| crystal | symmetry | method | volume [Å³/atom] |
|---|---|---|---|
| ScZr2Si3 | Cmcm, No. 63 | GGA-PBE | 17.8 |
| KNa2P | Fm-3m, No. 225 | r²SCAN | 22.9 |